1. alpha-quartz SiO2 (P3121), +1% biaxial strain in the (0001) plane: mBJ (remark: doubtful) hole effective mass m<sub>h</sub>* harmonically averaged over directions 4.149 m0
2. GaN<sub>2</sub>Y (P3m1), (11-20) biaxial strain, ε = -0.75%: PBEsol (remark: doubtful) hole effective mass m<sub>h</sub>* harmonically averaged over directions 1.786 m0
3. BaMg2Sb2 (P-3m1): LDA hole effective mass m<sub>h</sub>* harmonically averaged over directions 0.214 m0
4. In3GaN4 (R-3m): LAK (remark: doubtful) hole effective mass m<sub>h</sub>* harmonically averaged over directions 0.638 m0
5. B<sub>2</sub>NP (Cm): AM05 hole effective mass m<sub>h</sub>* harmonically averaged over directions 0.467 m0
6. In2AlP2As (I-4m2): PBEsol hole effective mass m<sub>h</sub>* harmonically averaged over directions 0.158 m0, isotropic shear modulus μ (Hill approximation) 33.41 GPa, Young's modulus E in the Hill approximation 86.29 GPa, elastic modulus C<sub>11</sub> 122.4 GPa, elastic modulus C<sub>12</sub> 32.46 GPa
7. AsCoZr (F-43m): PBEsol hole effective mass m<sub>h</sub>* harmonically averaged over directions 1.198 m0, isotropic shear modulus μ (Hill approximation) 88.97 GPa, Young's modulus E in the Hill approximation 226.9 GPa, elastic modulus C<sub>11</sub> 299.9 GPa, elastic modulus C<sub>12</sub> 102.0 GPa
8. GaGeHSr (P3m1): PBEsol hole effective mass m<sub>h</sub>* harmonically averaged over directions 0.207 m0, isotropic shear modulus μ (Hill approximation) 42.61 GPa, Young's modulus E in the Hill approximation 100.6 GPa, elastic modulus C<sub>11</sub> 140.7 GPa, elastic modulus C<sub>12</sub> 32.27 GPa
9. cubic potassium bismuthide: PBEsol (remark: doubtful) hole effective mass m<sub>h</sub>* harmonically averaged over directions 0.172 m0
10. Cd<sub>2</sub>SSe (P-4m2), ε_[001] = +2%, uniaxial: PBEsol hole effective mass m<sub>h</sub>* harmonically averaged over directions 0.190 m0, energy relative to the unstrained structure 0.835 meV/atom, applied uniaxial stress (σ > 0 for tension) 0.568 GPa
11. STeZn<sub>2</sub> (R3m), ε_[0001] = -0.5%, uniaxial: GLLB-SC hole effective mass m<sub>h</sub>* harmonically averaged over directions 0.261 m0
12. AlInN<sub>2</sub> (R-3m): PBEsol (remark: doubtful) hole effective mass m<sub>h</sub>* harmonically averaged over directions 0.688 m0
13. wurtzite AlN (P63mc), -2% biaxial strain in the (0001) plane: PBEsol+D3 hole effective mass m<sub>h</sub>* harmonically averaged over directions 0.857 m0
14. rock salt barium telluride (Fm-3m), (001) biaxial strain, ε<sub>∥</sub> = +2%, ε<sub>⊥</sub> = 0: revPBE hole effective mass m<sub>h</sub>* harmonically averaged over directions 0.298 m0
15. beta-potassium bismuth sulfide: LDA (remark: doubtful) hole effective mass m<sub>h</sub>* harmonically averaged over directions 1.690 m0
16. C<sub>2</sub>SiTi (P-4m2), (110) biaxial strain, ε = -1%: BLYP hole effective mass m<sub>h</sub>* harmonically averaged over directions 1.281 m0, energy relative to the unstrained structure 1.694 meV/atom, mean in-plane stress σ<sub>∥</sub> (positive = tensile) -2.171 GPa